At the HSE level, the (10-3) face of C14H10Li2O6 in P2_1/c, no. 14 (H (out of C2H2O) termination above H (out of C2H2), C (out of C2H2O4), half a plane of C2H2, C, O (out of C2H2O), LiC, C2H2 (out of C2H2O), C4H4O4 (out of C6H6O4), C, C2HO (out of C2H2O) and LiC, from the bulk band edges) shows an ionization potential of 5.5 eV.
According to HSE, the (0001) face of In6 O12 Te1 in R-3, no. 148 (3 O termination above 3 O and 3 In, from the bulk band edges) has an ionization potential of 8.1 eV.